{"formula": "reduced-density amorphous InGaZnO4 (ρ = 5.53 g cm⁻³)", "case": "Zn atom (bonded to 3 O at 1.79 to 1.93 Å), undefected host, quenched structure no. 3", "xc": "DFT-r2SCAN", "remark": "such values missed their lab check; a learned potential made the glass", "⁶⁷Zn C_Q [MHz]": 51.6, "EFG asymmetry parameter η": 0.76}